DFT results

[HISS] B2 MnPd, under biaxial strain of +2% in the (110) plane (remark: not the ground state; doubtful): strain energy per atom = 2.064 meV/atom
[HSE06] HfCu2 (space group P6/mmm), +2.25% biaxial strain in the (0001) plane, other dimensions held (remark: doubtful): strain energy per atom = 15.10 meV/atom
[MACE-MPA-0+D3(BJ) (machine-learned potential)] HfS (space group I41md), under biaxial strain of -3% in the (001) plane: strain energy per atom = 33.63 meV/atom, average in-plane normal stress (+ tensile, − compressive) = -10.77 GPa
[rigid-ion Morse (force field)] B-type Sc2O3 (space group C2/m), +0.75% uniaxial strain along [001]: strain energy per atom = 0.654 meV/atom, longitudinal stress in uniaxial tension (+) or compression (−) = 2.413 GPa